compound & functional & energy relative to the starting structure [eV] \\
\hline
Si: silicon with 3 Cu added and 1 Si removed, in charge state +1, structure 04a200 & r2SCAN & -0.54 \\